Computed values

Task: estimate the r2SCAN meta-GGA result for Ti6Co2N (space group P21/c, no. 14).
Answer: interband part of Im ε(ω) at a photon energy of 3 eV 19 and interband part of Im ε(ω) at a photon energy of 5 eV 8.3

Q: What does r2SCAN meta-GGA give for Y3Rh9Ga3Si2 (space group P-62m)?
A: The interband part of Im ε(ω) at a photon energy of 0.5 eV is 56, the interband part of Im ε(ω) at a photon energy of 0.75 eV is 47, the interband part of Im ε(ω) at a photon energy of 1 eV is 35, the interband part of Im ε(ω) at a photon energy of 1.25 eV is 33, the interband part of Im ε(ω) at a photon energy of 1.5 eV is 24 and the interband part of Im ε(ω) at a photon energy of 2 eV is 21.

Task: estimate the r2SCAN meta-GGA result for Sc5In2Si2 (space group Cmce, no. 64).
Answer: interband part of Im ε(ω) at a photon energy of 0.5 eV 71, interband part of Im ε(ω) at a photon energy of 0.75 eV 40, interband part of Im ε(ω) at a photon energy of 1 eV 27, interband part of Im ε(ω) at a photon energy of 1.25 eV 22, interband part of Im ε(ω) at a photon energy of 1.5 eV 19 and interband part of Im ε(ω) at a photon energy of 2 eV 16

Q: What does r2SCAN meta-GGA give for SrCaAuZn (space group Amm2, no. 38)?
A: The interband part of Im ε(ω) at a photon energy of 3 eV is 4.9 and the interband part of Im ε(ω) at a photon energy of 5 eV is 4.0.

Task: estimate the r2SCAN meta-GGA result for W2RhPt (space group Pmm2, no. 25).
Answer: interband part of Im ε(ω) at a photon energy of 0.5 eV 40, interband part of Im ε(ω) at a photon energy of 0.75 eV 41, interband part of Im ε(ω) at a photon energy of 1 eV 36, interband part of Im ε(ω) at a photon energy of 1.25 eV 34, interband part of Im ε(ω) at a photon energy of 1.5 eV 27 and interband part of Im ε(ω) at a photon energy of 2 eV 24

Task: estimate the r2SCAN+U result for Cu3MgFe2O8 (space group R-3m, no. 166).
Answer: interband part of Im ε(ω) at a photon energy of 0.5 eV 9.1, interband part of Im ε(ω) at a photon energy of 0.75 eV 2.4, interband part of Im ε(ω) at a photon energy of 1 eV 2.8, interband part of Im ε(ω) at a photon energy of 1.25 eV 2.4, interband part of Im ε(ω) at a photon energy of 1.5 eV 7.4 and interband part of Im ε(ω) at a photon energy of 2 eV 2.8

Q: What does r2SCAN meta-GGA give for PtCu6Zn2 (space group C2/m)?
A: The interband part of Im ε(ω) at a photon energy of 0.5 eV is 112, the interband part of Im ε(ω) at a photon energy of 0.75 eV is 50, the interband part of Im ε(ω) at a photon energy of 1 eV is 27, the interband part of Im ε(ω) at a photon energy of 1.25 eV is 14, the interband part of Im ε(ω) at a photon energy of 1.5 eV is 8.5 and the interband part of Im ε(ω) at a photon energy of 2 eV is 7.4.

Task: estimate the r2SCAN meta-GGA result for SrIrAl2 (space group Cmcm, no. 63).
Answer: interband part of Im ε(ω) at a photon energy of 0.5 eV 48, interband part of Im ε(ω) at a photon energy of 0.75 eV 38, interband part of Im ε(ω) at a photon energy of 1 eV 26, interband part of Im ε(ω) at a photon energy of 1.25 eV 22, interband part of Im ε(ω) at a photon energy of 1.5 eV 19 and interband part of Im ε(ω) at a photon energy of 2 eV 6.6